monoclinic HfO2 (P21/c), N interstitial complexed with Si incorporated on the Hf sublattice, charge state +1, C1 symmetry / RPBE at r²SCAN's lattice / d_min(N–O) at the defect: 1.420 Å / average distance between the defect Si atom and 3 neighboring O atoms: 1.646 Å
HfZrO4 (Pc), missing O atom complexed with N incorporated on the O sublattice, polar o-phase, alternating Hf/Zr (001) layers, q = +3, 3-coordinate O site, defect point group C1 / RPBE at r²SCAN's lattice / length of the defect's N-O bond: 1.521 Å
bixbyite In2O3 (Ia-3), N on O's site next to Zn on In's site, charge +1, C1 symmetry / PBEsol at r²SCAN's lattice / length of the defect's N-O bond: 1.379 Å
InGaZnO4 (P2/m), interstitial N, Ga and Zn ordered in rows, charge 0, C1 but nearly Cs symmetry / r2SCAN meta-GGA / length of the defect's N-O bond: 1.349 Å / net μ_spin: 1 Bohr magnetons